| formula | symmetry | theory | calculated excess of the optical onset over the energy gap [eV] | direct optical absorption onset E$_{onset}$ at 10 μm⁻¹ [eV] | α at 589 nm (direct transitions only) [per μm] | ideal solar cell efficiency for a 0.5 μm thick absorber with direct absorption only [%] |
|---|---|---|---|---|---|---|
| TiMgAg$_{2}$Se$_{4}$ | No. 82 | r²SCAN+rVV10 shifted to the HSE06 gap | 0.37 | 2.54 | 0.00 | 11.7 |